Computed values

- one extra H2O molecule (intact or dissociated into two OH groups) in amorphous In-Ga-Zn-O (In:Ga:Zn = 1:1:2): DFT-HSE06 (remark: a learned potential made the glass; not checked against measurements, and a related check on crystals missed) standard deviation over sites beside voids of the energy as two hydroxyls less that as the whole molecule 0.29 eV